Simulation summary

| formula | space group | theory | volume [Å³ per atom] |
|---|---|---|---|
| Zr3Cu2Al | P4/mmm | r2SCAN | 17.9 |